We ran LAK on r2SCAN geometries on an O atom (bonded to 1 In, 1 Ga and 2 Zn; 3.42 Å from the defect) at an O vacancy holding one H (charge -1; as H on metal; the missing O was bonded to 1 Ga and 2 Zn; nearest metals Zn at 1.6 Å, Ga at 1.7 Å, Zn at 2.1 Å, Zn at 2.8 Å and Zn at 3.7 Å) in a-InGaZnO4 at a low density of 5.24 g/cm³ (remark: such values missed their lab check; a learned potential made the glass; it may ionize in a larger cell; metals trap two of the electrons, and in HSE06 such forms are almost never as stable as charge +1) and found that its ¹⁷O C_Q is 0.74 MHz. When TiCp2Me2 adsorbed on α-cristobalite SiO2(101) with 4.9 single silanols per nm² (intact molecule, surface coverage 0.61 nm^-2) is calculated with r2SCAN+rVV10, the nearest nonbonded approach of adsorbate C to surface H is 2.44 Å, the maximum change in Ti–C bond length upon adsorption is 0.042 Å and the largest change in C-C bond length on adsorption is 0.011 Å. We ran transition-state theory on rev-vdW-DF2//r2SCAN+rVV10 on the reaction triazole → C2H3N3* (with its ring open; triazole = 1,2,4-triazole) on clean (0001) surface of ruthenium (10 Pa gas pressure, 1.01 nm² cell) (remark: this method missed its lab check on sticking probabilities; with estimated vibrations) and found that its log10(net TOF / s⁻¹) at 150 °C, without competing reactions is 4.5, its log10(net TOF / s⁻¹) at 250 °C, without competing reactions is 4.4, its log10(net TOF / s⁻¹) at 350 °C, without competing reactions is 4.4 and its log10(net TOF / s⁻¹) at 450 °C, without competing reactions is 4.4. We ran RPBE at r2SCAN's lattice on Sn on Hf's site next to interstitial N in monoclinic HfO2 (P21/c) (charge +3, C1 symmetry) (remark: the structure may be metastable in r2SCAN) and found that its ⟨d(N–O)⟩ (defect N, 3 neighbors, 96-site cell, 1 k-point) is 1.425 Å.